Calculated properties

1. Sn(NMe2)4 adsorbed on amorphous SiO2 with 4.1 OH per nm², coverage 0.69 per nm², reacted: SnC8H25N4 (with H from the surface, on O): HSE06-D3//r2SCAN+rVV10 (remark: the same calculation in r2SCAN+rVV10 missed its lab check; one small patch, and a learned potential made the glass; the surface is metastable, as it has a lower form; other products may be lower) reactive adsorption energy relative to the gas-phase molecule (negative = exothermic) -2.04 eV
2. bare m-HfO$_{2}$(001) with adsorbed H$_{2}$O, coverage 0.95 per nm², reacted: split into OH (on Hf) and H (on O), 1 O-H bond opened: HSE06-D3//r2SCAN+rVV10 (remark: the surface is metastable, as it has a lower form; other products may be lower) reactive adsorption energy relative to the gas-phase molecule (negative = exothermic) -2.52 eV
3. HCl adsorbed on Si(100)-(2×1), with one NH2 and one H on each dimer, and every NH2 on the same side of the row, coverage 0.85 per nm², reacted: split into Cl (unbound) and H (on N), 1 Cl-H bond opened: ωB97M-V//r2SCAN+rVV10 (remark: not checked against measurements; other products may be lower) reactive adsorption energy relative to the gas-phase molecule (negative = exothermic) -0.90 eV
4. HI adsorbed on amorphous Al2O3 with 7.2 OH per nm², coverage 0.90 per nm², reacted: split into I (unbound) and H (on O), 1 I-H bond opened: r2SCAN+rVV10 (remark: not checked against measurements; one small patch, and a learned potential made the glass; the surface is metastable, as it has a lower form; other products may be lower) reactive adsorption energy relative to the gas-phase molecule (negative = exothermic) -1.45 eV
5. SiH$_{3}$ on clean Rh(111), coverage 1.01 per nm², reacted: split into SiH (on Rh) and 2 × H (on Rh), 2 Si-H bonds opened: rev-vdW-DF2 (remark: the same calculation in r2SCAN+rVV10 missed its lab check) reactive adsorption energy relative to the gas-phase molecule (negative = exothermic) -4.60 eV
6. InMe3 adsorbed on Si0.5Ge0.5(100), with OH on each dimer's Si and H on its Ge, on alternate sides of the row, coverage 0.82 per nm², reacted: split into InC2H6 (on Ge and O) and CH3 (on Si), 1 In-C bond opened: r2SCAN+rVV10 (remark: not checked against measurements; one random arrangement of the alloy; other products may be lower) reactive adsorption energy relative to the gas-phase molecule (negative = exothermic) -1.43 eV
7. HBr adsorbed on chlorinated rutile TiO2(110), with 2.6 terminal Cl and 2.6 bridging Cl per nm², coverage 0.87 per nm², reacted: split into Br (on Ti) and H (on O), 1 Br-H bond opened: RPBE-D3//r2SCAN+rVV10 (remark: not checked against measurements; depends on the slab's thickness; other products may be lower) reactive adsorption energy relative to the gas-phase molecule (negative = exothermic) -0.89 eV
8. BCl$_{3}$ adsorbed on the clean, buckled-dimer Ge(100)-p(2×2) surface, coverage 0.78 per nm², reacted: split into BCl2 (on Ge) and Cl (on Ge), 1 B-Cl bond opened: rev-vdW-DF2//r2SCAN+rVV10 (remark: the same calculation in r2SCAN+rVV10 missed its lab check; other products may be lower) reactive adsorption energy relative to the gas-phase molecule (negative = exothermic) -1.16 eV
9. SiH$_{2}$ on clean Ru(0001), coverage 0.99 per nm², reacted: split into SiH (on Ru) and H (on Ru), 1 Si-H bond opened: vdW-DF2 (remark: the same calculation in r2SCAN+rVV10 missed its lab check; other products may be lower) reactive adsorption energy relative to the gas-phase molecule (negative = exothermic) -3.61 eV